## pristine Cu(100), Si atom (in H8NSi3; bonded to 3 H and N) of reacted trisilylamine (split into H8NSi3 (on Cu) and H (on Cu)), surface concentration Γ = 0.99 nm⁻²
RPBE ΔSCF on r²SCAN+rVV10 geometries results
remark: not checked against measurements; other products may be lower
vacuum-referenced Si 2p3/2 BE shift (adsorbate-free substrate's work function added) from the gas-phase SiH3(NSi2H6) value for Si with bonds to 3 H and N: -1.65 eV

## wurtzite ZnO(10-10) hydroxylated to 3.0 terminal and 3.0 bridging OH plus 3.0 adsorbed H2O per nm², Si atom (in C4H13N2Si; bonded to H and 2 N, and to O of the surface) of the adsorbed product of the step O-H* + SiH(NMe2)3 → O-SiH(NMe2)2* + HNMe2, surface concentration Γ = 0.75 nm⁻²
r²SCAN ΔSCF on r²SCAN+rVV10 geometries results
remark: not checked against measurements; the product may have lower forms
Si 2p3/2 core-level shift relative to Si bonded to H and 3 N in gas-phase SiH(NMe2)3: -0.43 eV
initial-state part of the Si 2p3/2 shift (relative to Si bonded to H and 3 N in gaseous SiH(NMe2)3): 0.39 eV
final-state (screening) part of the Si 2p3/2 shift (relative to Si bonded to H and 3 N in gaseous SiH(NMe2)3): -0.82 eV

## Cl:Si0.5Ge0.5(100)-(2×1) with both atoms of every dimer singly Cl-terminated, Si atom (in H2ISi; bonded to 2 H and I, and to Cl of the surface) of reacted SiH2I2 (split into ClH2ISi (with Cl from the slab, with no bond to the surface) and I (on Ge)), surface concentration Γ = 0.82 nm⁻²
PBEsol ΔSCF on r²SCAN+rVV10 geometries results
remark: not checked against measurements; one random arrangement of the alloy; other products may be lower
chemical shift of the silicon 2p3/2 binding energy relative to Si with 2 H and 2 I neighbours in SiH2I2 vapour: -0.80 eV

## zinc-blende ZnS(110) with a monolayer of H2S (one per top-layer Zn) that is one-third dissociated to SH and H, Si atom (in Cl5Si2; bonded to 3 Cl and Si) of the adsorbed product of the step S-H* + Si2Cl6 → S-Si(SiCl3)Cl2* + HCl (SiCl3 = trichlorosilyl), surface concentration Γ = 0.82 nm⁻²
HSE06 ΔSCF on r²SCAN+rVV10 geometries results
remark: not checked against measurements; the surface is metastable, as it has a lower form; the product may have lower forms
Si 2p3/2 binding energy minus that of Si bonded to 3 Cl and Si in gaseous Si2Cl6: -1.44 eV

## bare β-Ga2O3(010), Si atom (in SiH2; bonded to 2 H, and to 2 O of the surface) of reacted SiH2Cl2 (split into SiH2 (on O) and 2 × Cl (on Ga)), coverage 0.73 per nm²
r²SCAN ΔSCF on r²SCAN+rVV10 geometries results
remark: not checked against measurements; the surface is metastable, as it has a lower form; other products may be lower
chemical shift of the silicon 2p3/2 binding energy relative to Si with 2 H and 2 Cl neighbours in SiH2Cl2 vapour: -0.90 eV
initial-state ΔBE of Si 2p3/2 (reference: Si bonded to 2 H and 2 Cl in SiH2Cl2 vapor): 0.24 eV
relaxation part of the Si 2p3/2 XPS chemical shift relative to silicon bonded to 2 hydrogen and 2 chlorine atoms in gas-phase SiH2Cl2: -1.14 eV

## AlN(0001), with OH on three in four of the top Al atoms and H2O on the rest, Si atom (bonded to 4 Cl, and to O of the surface) of intact adsorbed SiCl4, coverage 1.00 per nm²
PBEsol ΔSCF on r²SCAN+rVV10 geometries results
remark: not checked against measurements; the slab has an unscreened polarization field; the surface is metastable, as it has a lower form; partly dissociated, with a bond stretched by over 18%; a bond of the surface opens
Si 2p3/2 CLS relative to Si coordinated to 4 Cl in an isolated SiCl4 molecule: -2.23 eV

## H-terminated Ge(100)-(2×1) (one H per dimer atom), Si atom (in SiH3; bonded to 3 H, and to Ge of the surface) of the adsorbed product of the step Ge-H* + SiH3(NiPr2) → Ge-SiH3* + HNiPr2, surface concentration Γ = 0.78 nm⁻²
PBEsol ΔSCF on r²SCAN+rVV10 geometries results
remark: not checked against measurements; the product may have lower forms
Si 2p3/2 XPS chemical shift vs. the Si atom bonded to 3 H and N in the free SiH3(NiPr2) molecule: -1.66 eV

## pristine Ta(110), Si atom (in SiH; bonded to H, and to 4 Ta of the surface) of reacted SiH2I2 (split into SiH (on Ta), H (on Ta) and 2 × I (on Ta)), surface concentration Γ = 0.81 nm⁻²
PBEsol ΔSCF on r²SCAN+rVV10 geometries results
remark: not checked against measurements; other products may be lower
vacuum-referenced Si 2p3/2 binding-energy shift (work function of the adsorbate-free surface added) vs. gas-phase SiH2I2 (Si bonded to 2 H and 2 I): -4.59 eV

## bare MgO(100) surface, Si atom (in Cl3Si; bonded to 3 Cl, and to O of the surface) of the adsorbed product of the step Si2Cl6 → SiCl3* + SiCl3* (SiCl3 = trichlorosilyl), surface concentration Γ = 0.71 nm⁻²
HSE06 ΔSCF on r²SCAN+rVV10 geometries results
remark: not checked against measurements; the product may have lower forms
Si 2p3/2 binding energy minus that of Si bonded to 3 Cl and Si in gaseous Si2Cl6: -1.01 eV

## Ru(0001), with a full layer of H in fcc hollows, Si atom (in C8H23N2Si; bonded to 2 H and 2 N, and to 2 Ru of the surface) of reacted SiH2(NEt2)2 (turned into C8H23N2Si (with H from the slab, on Ru)), coverage 0.63 per nm²
RPBE ΔSCF on r²SCAN+rVV10 geometries results
remark: not checked against measurements; other products may be lower
core-level Si 2p3/2 binding-energy shift (relative to Si bonded to 2 H and 2 N in gaseous SiH2(NEt2)2, after adding the adsorbate-free surface's work function): -0.10 eV

## bare Mo(110), Si atom (bonded to 2 Cl, and to 3 Mo of the surface) of intact adsorbed SiCl2, coverage 0.89 per nm²
RPBE ΔSCF on r²SCAN+rVV10 geometries results
remark: not checked against measurements; at best metastable, as a reacted form is lower
work-function-corrected Si 2p3/2 binding energy shift vs. Si with 2 bonded Cl neighbours in SiCl2 vapour (Φ of the adsorbate-free surface added): -4.57 eV

## bare β-Si3N4(0001), Si atom (in H6NSi3; bonded to 2 H and N, and to N of the surface; Si-N 1.72 Å, Si-surface N 1.69 Å) of reacted trisilylamine (split into H6NSi3 (on N and Si) and 3 × H (on Si)), coverage 0.67 per nm²
HSE06 ΔSCF on r²SCAN+rVV10 geometries results
remark: not checked against measurements; the surface is metastable, as it has a lower form; other products may be lower
Si 2p3/2 XPS chemical shift vs. the Si atom bonded to 3 H and N in the free SiH3(NSi2H6) molecule: 0.88 eV

## F-terminated Si(100)-(2×1) (one F per dimer atom), Si atom (in C6H15O3Si; bonded to 3 O, and to F of the surface) of reacted Si(OEt)4 (split into C6H15FO3Si (with F from the slab, with no bond to the surface) and C2H5O (on Si)), surface concentration Γ = 0.85 nm⁻²
PBEsol ΔSCF on r²SCAN+rVV10 geometries results
remark: not checked against measurements; other products may be lower
core-level Si 2p3/2 binding-energy shift (relative to Si bonded to 4 O in gaseous Si(OEt)4): 0.52 eV

## bare monoclinic ZrO2(-111), Si atom (in Br3Si; bonded to 3 Br, and to O of the surface) of reacted SiBr4 (split into Br3Si (on O and Zr) and Br (on Zr)), coverage 0.75 per nm²
r²SCAN ΔSCF on r²SCAN+rVV10 geometries results
remark: not checked against measurements; other products may be lower
Si 2p3/2 CLS relative to Si coordinated to 4 Br in an isolated SiBr4 molecule: -1.14 eV
ΔBE_initial(Si 2p3/2) vs. Si bonded to 4 Br in SiBr4(g): -0.27 eV
Si 2p3/2 BE shift due to final-state effects, referenced to Si with 4 bonded Br neighbors in SiBr4 vapor: -0.87 eV

## bare Pt(111), Si atom (in SiH2; bonded to 2 H, and to 2 Pt of the surface) of the adsorbed product of the step SiH2Cl* → SiH2* + Cl* (earlier: SiH2Cl2 dissociates at its bond to Cl), coverage 0.94 per nm²
r²SCAN ΔSCF on r²SCAN+rVV10 geometries results
remark: not checked against measurements; the program warned about the relaxation's electronic state; the product may have lower forms
vacuum-referenced Si 2p3/2 binding-energy shift (work function of the adsorbate-free surface added) vs. gas-phase SiH2Cl2 (Si bonded to 2 H and 2 Cl): -3.75 eV
Si 2p3/2 core-level shift excluding final-state screening (vs. Si coordinated to 2 H and 2 Cl in SiH2Cl2 gas, adsorbate-free substrate work function added): -0.43 eV
final-state (screening) part of the Si 2p3/2 shift (relative to Si bonded to 2 H and 2 Cl in gaseous SiH2Cl2, after adding the adsorbate-free surface's work function): -3.32 eV

## bare TiO2 anatase (101) surface, Si atom (bonded to 3 C and Cl) of intact adsorbed SiMe3Cl, surface concentration Γ = 0.86 nm⁻²
PBEsol ΔSCF on r²SCAN+rVV10 geometries results
remark: not checked against measurements; at best metastable, as a reacted form is lower
core-level shift (CLS) of Si 2p3/2 relative to the Si atom with 3 C and one Cl as nearest neighbors in the free Me3SiCl molecule: -0.19 eV

## clean monoclinic HfO2(-111) surface, Si atom (bonded to H and 3 C) of intact adsorbed SiHMe3, surface concentration Γ = 0.76 nm⁻²
HSE06 ΔSCF on r²SCAN+rVV10 geometries results
remark: not checked against measurements
core-level Si 2p3/2 binding-energy shift (relative to Si bonded to H and 3 C in gaseous SiHMe3): 0.09 eV

## TiSi2(001) (Strukturbericht C54, clean surface), Si atom (bonded to 4 O, and to Si of the surface) of intact adsorbed Si(OEt)4, surface concentration Γ = 0.64 nm⁻²
RPBE ΔSCF on r²SCAN+rVV10 geometries results
remark: not checked against measurements; the thin slab distorts; the surface is metastable, as it has a lower form
core-level Si 2p3/2 binding-energy shift (relative to Si bonded to 4 O in gaseous Si(OEt)4, after adding the adsorbate-free surface's work function): -2.09 eV

## bare TiN(100), Si atom (in C4H13N2Si; bonded to H and 2 N, and to Ti of the surface) of the adsorbed product of the step SiH(NMe2)3 → SiH(NMe2)2* + NMe2*, coverage 0.86 per nm²
r²SCAN ΔSCF on r²SCAN+rVV10 geometries results
remark: not checked against measurements; the program warned about the relaxation's electronic state; the product may have lower forms; the hole is probably overscreened in this small cell
core-level Si 2p3/2 binding-energy shift (relative to Si bonded to H and 3 N in gaseous SiH(NMe2)3, after adding the adsorbate-free surface's work function): -3.19 eV
final-state (screening) part of the Si 2p3/2 shift (relative to Si bonded to H and 3 N in gaseous SiH(NMe2)3, after adding the adsorbate-free surface's work function): -2.37 eV